compound; symmetry; case; method; result
WIrCo2; Amm2; -; r2SCAN; "a 4.225 angstrom; cell parameter along the b axis 5.298 angstrom; cell parameter along the c axis 9.099 angstrom; volumetric mass density 16.11 g/cm³; average nearest-neighbor distance 2.571 angstrom; mean nearest-neighbour (NN) distance of tungsten for a coordination number of 12 2.626 angstrom"
Au3GaTe2Se2; Cm; (2,2) superlattice; PET-OMat-S (machine-learned potential); "G_Hill 12.08 GPa; Young's modulus (Voigt–Reuss–Hill average) 33.85 GPa; VRH Poisson's ratio 0.401; longitudinal wave speed cL in a polycrystal 3.042 km/s; shear sound speed (polycrystalline) 1.236 km/s; elastic-constant Debye temperature TD 136.9 K"
scheelite zirconium germanate; -; -; PBEsol; "strong-absorption onset (α = 10 μm⁻¹) 4.336 eV; reflectivity at 589 nm 15.63 %; refractive index at a wavelength of 589 nm 2.307; Im(ñ) at 589 nm 0.000; refractive index at a wavelength of 193 nm 2.726; Im(ñ) at 193 nm 1.143"
Mo6AlPt; P-4m2; 2 + 2 superlattice; r2SCAN; volume 15.4 Å³ per atom
Lu4Sb2BiAs; R-3m; (2,2) superlattice; PBEsol; average DOS within approximately ±0.4 eV of the Fermi level 0.172 states/eV per atom
FrCsPtH2; I4mm; 1 + 1 superlattice; PBEsol; volume 25.4 Å³ per atom
BaPdRuSi2; I-4m2; -; rMS-RPBEl; average DOS within approximately ±0.4 eV of the Fermi level 0.331 states/eV per atom
CaRhSi; P4/nmm; -; r2SCAN; volume 19.6 Å³ per atom